First-principles data

formula  symmetry  system  experiment  functional  remark  calculated electronic band gap [eV]
AlGa2B3N3P3  P31m  -  -  HSE06@PBE  -  1.54
BN (boron nitride)  #42  2D sheet, 2 layers  BN (hexagonal, P63/mmc): band gap = 5.9 eV (monolayer, 298 K, approximate value)  HSE06@PBE  -  5.40
SnZrS₄  #12  2D sheet, 1 layer  -  HSEsol  -  1.01
AlInCdO₄  #160  (11-20) face, 6.6 Å film  -  PBE+D3  -  1.36
InGaN2  -  (11-20) film, about 8 Å thick (on the ordered crystal's own axes)  -  PBE0@PBE  -  2.37
ilmenite nickel(II) titanate  #148  (0001) face, 18.4 Å film  -  DFT (PBEsol)  doubtful: the gap is so narrow that the bands may be crossed or inverted  0.04
GeSi₃C₃Sn  #156  (11-20) face, 6.7 Å film  -  PBE+D3  -  0.00
cristobalite-type germania  #92  (001) face, 9.0 Å film  bulk GeO2 (rutile, P42/mnm): band gap = 4.68 eV  DFT (PBE)  -  2.25